bare tetragonal SrTiO3(001), TiO2-ended, recoil ejection of Sr from the surface, kick along the outward normal to the Sr atom, which has 12 Sr-O bonds to the surface and lies 1.85 Å below the highest atom, 1.21 nm² cell at 0 K, one trajectory after a recoil of 21.69 eV / r2SCAN molecular dynamics / greatest force pulling the Sr back 7.91 eV/Å / rise of the Sr at the greatest force 1.16 Å / angle of its flight from the normal (as the Sr comes clear) 1 degrees / kinetic energy of its lateral motion (as the Sr comes clear) 0.00 eV / kinetic energy of the slab (as the Sr comes clear) 5.59 eV / largest displacement in the slab (as the Sr comes clear) 0.96 Å